Computed values

Formula; Case; Functional; Remark; Quadrupole coupling C_Q of ¹⁷O [MHz]
non-crystalline InGaZnO4; "O atom (bonded to 2 In, 1 Ga and 1 Zn; 3.26 Å from the defect) at an O vacancy (charge +2; the missing O was bonded to 1 In, 1 Ga and 1 Zn; nearest metals Zn at 2.3 Å, In at 2.6 Å, Ga at 2.7 Å, Zn at 3.2 Å and In at 3.4 Å)"; HSE06 on r2SCAN geometries; "such values missed their lab check; a learned potential made the glass"; -1.43